DFT results

Calculations on NbP in Fm-3m with r²SCAN (remark: doubtful: it includes the strain energy of another functional's geometry) yield a ΔE relative to I41md of 406.4 meV atom⁻¹.

Calculations on AsTa in #225 with PBE (remark: doubtful: it includes the strain energy of another functional's geometry) yield a ΔE relative to I41md of 570.2 meV atom⁻¹.